At the HSE06 level, CsNaO in P4/nmm shows a calculated least direct gap of 2.60 eV, a density of 4.25 g/cm³ and an energy above competing phases of 29 meV/atom. According to r2SCAN+U, LiNiF3 in R-3 has a calculated least direct gap of 5.22 eV. At the HSE06 level, CsCuSe in P63/mmc shows a calculated least direct gap of 1.47 eV. According to r2SCAN+rVV10, KPrO2 in R-3m (remark: 4f levels left out) has a calculated least direct gap of 4.03 eV.